With GGA-PBEsol, we obtain for AgAuSb2Te2 in Cm a cell volume per atom of 26 Å3/atom.
With GAM, we obtain for a (100)-oriented tetragonal CoGe2Hf surface in P4/nmm, tetragonal (11.3 Å film) a work function Φ of 4.1 eV.
Calculations on a neutral vacant strontium site (Vac(Sr)) in triclinic BaCrF8Sr2 in P-1, triclinic (36-atom cell) with HSE yield a theoretical width of the largest electronic gap close to EF of 4.123 eV, a theoretical energy of the lowest unoccupied state relative to the highest occupied state of 4.123 eV, a net μ_spin per cell of 10 Bohr magnetons and a maximum site-projected spin moment of 3.279 Bohr magnetons.
With TM, we obtain for hafnium at the tantalum position (Hf(Ta)) in hexagonal tantalum diboride (1 in 8) a DOS within ~0.4 eV of EF of 0.304 states/eV per atom.
Calculations on gallium at the indium position (Ga(In)) (site 1 of 3) in tetragonal CoIn6 in P4/mmm, tetragonal (1 in 24) with vdW-DF3-opt2 (remark: doubtful: it includes the strain energy of another functional's geometry) yield a substitutional energy of 0.0 eV.
Calculations on neutral interstitial nitrogen (N(i)) in rhombohedral AuBa6Pd2Rh in R3, rhombohedral (30-atom cell, from the pure elements) with GGA-PBEsol yield a formation energy of -0.6 eV.
Calculations on a (110) slab of GaMnNi3 (about 8 Å thick (on the ordered crystal's own axes)) with GGA-PBEsol yield a unit-cell parameter a of 4.252 Å, a unit-cell parameter b of 6.784 Å, a mean nearest-neighbor separation of 2.393 Å and a z_max − z_min of the atomic positions of 6.946 Å.
With r²SCAN, we obtain for antimony at the selenium position (Sb(Se)) (site 1 of 2) in monoclinic Cd5SSe2Te2 in Cm, monoclinic (1 in 6) a unit-cell parameter a of 14.76 Å, a unit-cell parameter b of 4.420 Å, a cell length c of 10.87 Å, an average distance from the dopant site to its 4 nearest neighbors of 2.753 Å and a change in average atomic volume of 1.197 %.
Calculations on a neutral F interstitial in Cs3RbK2Bi2 in P3m1 (32-atom cell) with GGA-PBEsol yield a maximum displacement of a host atom from its unrelaxed position of 0.613 Å.
Calculations on a sheet of InCrS3 in Cmc21 (2 layers) with r²SCAN yield a maximum site-projected spin moment of 2.933 Bohr magnetons.
With SCAN+rVV10, we obtain for calcium at the zirconium position (Ca(Zr)) in tetragonal BaZrO3 (BZO) in I4/mcm, tetragonal (1 in 8) a net μ_spin per cell of 1.995 Bohr magnetons and a maximum site-projected spin moment of 0.191 Bohr magnetons.
With HSE, we obtain for Sr9YAg4Zn2 in Cm (far pair) (remark: doubtful: it includes the strain energy of another functional's geometry) an energy of the pair relative to the two isolated defects of -0.055 eV.
Calculations on a (010)-oriented monoclinic PRuSe surface in P2_1/c, monoclinic (8.9 Å film) with rev-vdW-DF2 yield a work function Φ of 4.9 eV.
Calculations on a neutral Ca vacancy (site 1 of 2) in Ca8AuBi5 in I-4 (28-atom cell) with HSE yield a theoretical width of the largest electronic gap close to EF of 0.250 eV and a theoretical energy of the lowest unoccupied state relative to the highest occupied state of 0.000 eV.
With optB86b-vdW, we obtain for a neutral Ga vacancy (7-fold site) in BaCo2Ga3 in Cmcm (24-atom cell, from the pure elements) (remark: doubtful: it includes the strain energy of another functional's geometry) a formation energy of 2.5 eV.
With HSE, we obtain for the (100) surface of YbNi2P2 in I4/mmm (7.7 Å film) (remark: doubtful: it includes the strain energy of another functional's geometry) an E_surf of 1.4 J m-2.